First-principles data

According to r²SCAN, Sc3BC3 (Cmcm, no. 63) has a perceptual lightness L* of 64, a redness (a*) of 3, a CIE b* of 2 and a CIELAB chroma C* of 4. According to r²SCAN, LaMn3Ge2 (P63/mmc, no. 194) has a perceptual lightness L* of 72, a redness (a*) of -5, a CIE b* of 7 and a CIELAB chroma C* of 9. At the r²SCAN level, La2AgZn4Si3 (P-4m2, no. 115) shows a perceptual lightness L* of 79, a redness (a*) of -1, a CIE b* of 0.00 and a CIELAB chroma C* of 1. According to r²SCAN, RhAu5Zn6 (Immm, no. 71) has a perceptual lightness L* of 83, a redness (a*) of 6, a CIE b* of 5 and a CIELAB chroma C* of 8. At the r²SCAN level, IrPd2Al4 (Cmmm) shows a perceptual lightness L* of 78, a redness (a*) of -5, a CIE b* of 11 and a CIELAB chroma C* of 12. According to r²SCAN, Hf4Cu2AsP (Pm, no. 6) has a perceptual lightness L* of 70, a redness (a*) of 2, a CIE b* of -1 and a CIELAB chroma C* of 2. According to r²SCAN, Ba2Zn3Sn4Ge (P-4m2, no. 115) has a perceptual lightness L* of 80, a redness (a*) of 1, a CIE b* of 0.00 and a CIELAB chroma C* of 1. At the r²SCAN level, Ni3Zn2Al8 (Cmmm, no. 65) shows a perceptual lightness L* of 78, a redness (a*) of -3, a CIE b* of -2 and a CIELAB chroma C* of 3.